Simulation summary

crystal & space group & case & method & remark & minimum Co–Sb interatomic distance in charge state +1 [Å] \\
\hline
zinc-blende InSb & F-43m & cobalt at an interstitial site & DFT-HSE06 & this charge state isn't settled & 2.66 \\